When Mg2Mn(PO4)2 (space group P2_1/c, no. 14) (at T = 300 K) is calculated with r2SCAN+U, the 50% quantile of the κ_L-weighted phonon frequency distribution is 70 1/cm and the 90% quantile of the κ_L-weighted phonon frequency distribution is 173 1/cm. When ordered Ga0.75Al0.25N (space group Pm, no. 6) (at T = 300 K) is calculated with r²SCAN, the 50% quantile of the κ_L-weighted phonon frequency distribution is 91 1/cm and the 90% quantile of the κ_L-weighted phonon frequency distribution is 188 1/cm. We ran r²SCAN on CaNb2O3(PO4)2 (space group C2/c, no. 15) (at T = 600 K) and found that its 50% quantile of the κ_L-weighted phonon frequency distribution is 81 1/cm and its 90% quantile of the κ_L-weighted phonon frequency distribution is 693 1/cm. When ordered Ga0.25Al0.75N (space group P-43m, no. 215) (at T = 300 K) is calculated with r²SCAN, the 50% quantile of the κ_L-weighted phonon frequency distribution is 130 1/cm and the 90% quantile of the κ_L-weighted phonon frequency distribution is 328 1/cm. When Ce2N2Se (space group P-3m1, no. 164) (at T = 300 K) is calculated with r²SCAN, the 50% quantile of the κ_L-weighted phonon frequency distribution is 77 1/cm and the 90% quantile of the κ_L-weighted phonon frequency distribution is 125 1/cm. We ran r²SCAN on LaBi2O4I (space group P4/mmm) (at 300 K) and found that its 50% quantile of the κ_L-weighted phonon frequency distribution is 63 1/cm and its 90% quantile of the κ_L-weighted phonon frequency distribution is 244 1/cm. We ran r²SCAN on BaHgO2 (space group R-3m) (at 300 K) and found that its 50% quantile of the κ_L-weighted phonon frequency distribution is 31 1/cm and its 90% quantile of the κ_L-weighted phonon frequency distribution is 86 1/cm. When ZnZrNb2O8 (space group P2, no. 3) (at T = 300 K) is calculated with r²SCAN, the 50% quantile of the κ_L-weighted phonon frequency distribution is 70 1/cm and the 90% quantile of the κ_L-weighted phonon frequency distribution is 254 1/cm. We ran r²SCAN on Cu3VSe2S2 (space group Cmm2) (at 600 K) and found that its 50% quantile of the κ_L-weighted phonon frequency distribution is 41 1/cm and its 90% quantile of the κ_L-weighted phonon frequency distribution is 71 1/cm. When BaHBr (space group P4/nmm, no. 129) (at T = 300 K) is calculated with r2SCAN+rVV10, the 50% quantile of the κ_L-weighted phonon frequency distribution is 57 1/cm and the 90% quantile of the κ_L-weighted phonon frequency distribution is 98 1/cm. When CsCrCl3 (space group C2/c, no. 15) (at T = 300 K) is calculated with r2SCAN+U+rVV10, the 50% quantile of the κ_L-weighted phonon frequency distribution is 35 1/cm and the 90% quantile of the κ_L-weighted phonon frequency distribution is 118 1/cm. We ran r2SCAN+U on In3CrO6 (space group R-3, no. 148) (at T = 300 K) and found that its 50% quantile of the κ_L-weighted phonon frequency distribution is 56 1/cm and its 90% quantile of the κ_L-weighted phonon frequency distribution is 117 1/cm. When ZnAl2S4 (space group Fd-3m, no. 227) (at T = 300 K) is calculated with r²SCAN, the 50% quantile of the κ_L-weighted phonon frequency distribution is 61 1/cm and the 90% quantile of the κ_L-weighted phonon frequency distribution is 177 1/cm. When MnGe2O6 (space group P42/mnm) (at 600 K) is calculated with r2SCAN+U, the 50% quantile of the κ_L-weighted phonon frequency distribution is 123 1/cm and the 90% quantile of the κ_L-weighted phonon frequency distribution is 291 1/cm. We ran r2SCAN+rVV10 on Ba2LaInS5 (space group Cmc21) (at 300 K) and found that its 50% quantile of the κ_L-weighted phonon frequency distribution is 47 1/cm and its 90% quantile of the κ_L-weighted phonon frequency distribution is 111 1/cm. When MgNiF4 (space group I4_1md, no. 109) (at T = 300 K) is calculated with r2SCAN+U, the 50% quantile of the κ_L-weighted phonon frequency distribution is 100 1/cm and the 90% quantile of the κ_L-weighted phonon frequency distribution is 239 1/cm.